crystal & space group & case & method & result & experiment \\
\hline
CaLiAs & P-62m & - & DFT-r2SCAN & crystallographic density D$_x$ 3.24 g/cc; energy above the convex hull of competing phases 5 meV/atom; atomisation energy per atom 3.41 eV/atom & - \\
TaAl$_2$KO$_6$ & Pna2$_1$ & no spin & DFT-r2SCAN & crystallographic density D$_x$ 4.79 g/cc; atomisation energy per atom 6.35 eV/atom & - \\
Ti6CuGa & Pmna & - & DFT-r2SCAN & crystallographic density D$_x$ 5.55 g/cc; energy above the convex hull of competing phases 14 meV/atom; atomisation energy per atom 4.56 eV/atom; density of states at the Fermi level 0.91 per eV per atom & - \\
CoSbF$_6$ & P1 & - & r2SCAN+U+rVV10 & crystallographic density D$_x$ 4.73 g/cc & - \\
Al$_2$Sr$_3$As$_4$ & C2/c & - & DFT-r2SCAN & crystallographic density D$_x$ 4.22 g/cc; energy above the convex hull of competing phases -39 meV/atom; atomisation energy per atom 3.84 eV/atom & density = 4.259 g/cm³ (monoclinic, 200 K, from X-ray cell) \\
HfNiLa$_2$O$_6$ & P2$_1$/c & - & r2SCAN+U+rVV10 & crystallographic density D$_x$ 7.84 g/cc & - \\
Fe$_5$O$_8$ & P2$_1$/c & - & r2SCAN+U & crystallographic density D$_x$ 5.15 g/cc; energy above the convex hull of competing phases 72 meV/atom & - \\
BaGa2MoS6 & P21 & - & DFT-r2SCAN & crystallographic density D$_x$ 3.73 g/cc; energy above the convex hull of competing phases 55 meV/atom; atomisation energy per atom 4.33 eV/atom & - \\
ZrO$_4$C & Pnma & - & r2SCAN+rVV10 & crystallographic density D$_x$ 3.65 g/cc; energy above the convex hull of competing phases 72 meV/atom; atomisation energy per atom 6.70 eV/atom & - \\
Ca$_4$SiO$_2$ & I4/mmm & - & DFT-r2SCAN & crystallographic density D$_x$ 2.73 g/cc; energy above the convex hull of competing phases 54 meV/atom; atomisation energy per atom 4.71 eV/atom; density of states at the Fermi level 0.14 per eV per atom & - \\
CuNiW$_2$ & P1 & - & DFT-r2SCAN & crystallographic density D$_x$ 15.15 g/cc; energy above the convex hull of competing phases 54 meV/atom; atomisation energy per atom 6.09 eV/atom; density of states at the Fermi level 0.54 per eV per atom & - \\
PtIrBr7 & Pnma & - & r2SCAN+rVV10 & crystallographic density D$_x$ 6.49 g/cc; energy above the convex hull of competing phases -1 meV/atom; atomisation energy per atom 3.03 eV/atom & - \\
Al$_2$CaS$_4$ & P2/c & - & DFT-r2SCAN & crystallographic density D$_x$ 2.60 g/cc; atomisation energy per atom 4.58 eV/atom & - \\
GaSb & R-3m & - & r2SCAN+rVV10 & crystallographic density D$_x$ 5.55 g/cc; energy above the convex hull of competing phases 84 meV/atom; atomisation energy per atom 3.04 eV/atom & GaSb (F-43m): density = 5.6137 g/cm³ (single crystal, 298 K); GaSb (zinc blende, F-43m): cohesive energy = 580 kJ/mol \\
Ga$_4$MnCo$_3$Ca$_8$As$_4$O$_{12}$ & P-42m & - & DFT-r2SCAN & crystallographic density D$_x$ 4.96 g/cc; atomisation energy per atom 4.92 eV/atom; density of states at the Fermi level 0.164 per eV per atom & - \\
AuSb$_2$O$_6$ & P-1 & - & r2SCAN+rVV10 & crystallographic density D$_x$ 8.31 g/cc; atomisation energy per atom 4.09 eV/atom; density of states at the Fermi level 0.114 per eV per atom & - \\